First-principles data

1. (001) Sr₂AgZn surface [Amm2]: RPA, on RPBE's structures adsorption energy of CO in the RPA -0.31 eV
2. (001) Sr₂CoRu₃Si₄ surface [P4̄m2]: RPA, on RPBE's structures adsorption energy of CO in the RPA -0.52 eV